| compound | case | theory | remark | result |
|---|---|---|---|---|
| amorphous In-Ga-Zn oxide (In:Ga:Zn = 2:1:1) | In atom (neighbours O at 2.03, 2.11, 2.13 and 2.38 Å; nearest metal In at 3.14 Å; 1.42 Å from the defect) with the most spin in its sphere at an O vacancy (charge +1; the missing O was bonded to 3 In and 1 Zn; nearest metals In at 1.4 Å, In at 2.5 Å, In at 2.6 Å, Zn at 2.6 Å and Zn at 3.6 Å) | HSE06 on r2SCAN geometries | not checked against measurements; a learned potential made the glass; it may ionize in a larger cell; this method's Ga and In couplings were 30 to 70% too small in two measured radicals; the isotropic part lacks core polarization; this form is never the stable one in HSE06 | isotropic hyperfine parameter a for In-115 4246 MHz; ¹¹⁵In hyperfine interaction along the principal axis of weakest coupling 4189 MHz; intermediate-magnitude principal value of the ¹¹⁵In hyperfine tensor 4193 MHz; principal value of A(¹¹⁵In) with the largest magnitude 4356 MHz |
| isolated neutral Mn–Co atom pair | different orbitals for different spins, lowest state found | scalar-relativistic r2SCAN | - | spin-squared expectation value ⟨S²⟩ at 1.2 Å 2.01; spin-squared expectation value ⟨S²⟩ at 1.3 Å 2.02; spin-squared expectation value ⟨S²⟩ at 1.4 Å 6.07; spin-squared expectation value ⟨S²⟩ at 1.5 Å 6.11; spin-squared expectation value ⟨S²⟩ at 1.6 Å 6.18; spin-squared expectation value ⟨S²⟩ at 1.8 Å 12.12 |
| gaseous VOBr | name: bromooxovanadium | CCSD(T)//ωB97X-D3(BJ) | not checked against measurements | VIE 9.08 eV; IP_ad 8.60 eV; vertical electron affinity 1.64 eV; adiabatic EA 1.80 eV; negative-ion vertical detachment energy 1.86 eV |
| one Cl atom replacing one O atom in amorphous In-Ga-Zn oxide (In:Ga:Zn atomic ratio 2:3:1) | mean over sites, EF = E_CBM, vs. ½Cl₂ and ½O₂ | HSE06 hybrid DFT | a learned potential made the glass; not checked against measurements | formation energy in charge state +1 2.19 eV |